First-principles data

Task: estimate the GFN1-xTB (tight binding) result for tetragonal NbSi4C5 (I-4m2).
Answer: density of states within about 0.2 eV of the Fermi level 0.456 states/eV per atom, shear modulus (Hill average) 90.03 GPa, Young's modulus (Hill average) 230.7 GPa, elastic constant C11 333.1 GPa, elastic constant C12 67.95 GPa and elastic constant C13 126.3 GPa

Task: estimate the GFN1-xTB (tight binding) result for rhombohedral SnSi4C5 (R3m) (-1% isotropic strain within the (0001) plane).
Answer: electron effective mass 0.67 electron masses